tetragonal Sr4Mg3Al (P4/mmm, #123), neutral strontium on the magnesium site (Sr_Mg) (8-fold site), 32 atoms per supercell, pure elements as reference by GGA-PBEsol → formation energy E_f 0.56 eV
BaSr2Hf3O9 (P4/mmm), neutral Hf vacancy (site 2 of 2), 30-atom cell, from the pure elements by GGA-PBEsol → formation energy E_f 17.10 eV
Mo4SSe6Te (P3m1), neutral Te interstitial, 48-atom cell, from the pure elements by SCAN (remark: doubtful: it includes the strain energy of another functional's geometry) → formation energy E_f 3.18 eV
tetragonal Nb2MoCu (P4/mmm, #123), neutral niobium on the copper site (Nb_Cu), 32 atoms per supercell, pure elements as reference by PET-MAD-S 1.6 (machine-learned potential) → formation energy E_f 0.32 eV
monoclinic CdHg7S4Se4 (Pm, #6), neutral mercury vacancy defect (Vac_Hg) (site 3 of 7), 32 atoms per supercell, pure elements as reference by GAM (remark: doubtful: it includes the strain energy of another functional's geometry) → formation energy E_f 1.46 eV
Ti5Ge2Si (Fmmm), neutral Si-on-Ge antisite, 32-atom cell, from the pure elements by GGA-PBEsol → formation energy E_f -0.28 eV
monoclinic HfMo2CrN4 (Pm, #6), neutral nitrogen vacancy defect (Vac_N) (site 4 of 8), 32 atoms per supercell, pure elements as reference by GGA-PBEsol → formation energy E_f 2.22 eV
cubic TiNbMoCo (F-43m, #216), neutral cobalt vacancy defect (Vac_Co), 32 atoms per supercell, pure elements as reference by PET-OMat-S (machine-learned potential) → formation energy E_f 2.48 eV
SnGe4S2Se3 (R3m), neutral Se-on-Sn antisite, 40-atom cell, from the pure elements by LDA → formation energy E_f 1.67 eV
hexagonal Nb3CN2 (P-6m2, #187), neutral niobium vacancy defect (Vac_Nb) (site 3 of 3), 48 atoms per supercell, pure elements as reference by r²SCAN+SOC (remark: doubtful: it includes the strain energy of another functional's geometry) → formation energy E_f 4.10 eV
Mn2FePt2Ni7 (Cmmm), neutral Ni vacancy (next to 4 Mn, 4 Ni and 4 Pt), 24-atom cell, from the pure elements by HSE (remark: doubtful: it includes the strain energy of another functional's geometry) → formation energy E_f 1.85 eV
monoclinic KCr5S8 (C2/m, #12), neutral sulfur vacancy defect (Vac_S) (site 1 of 4), 28 atoms per supercell, pure elements as reference by SevenNet-0 (machine-learned potential) (remark: not the ground state) → formation energy E_f 1.87 eV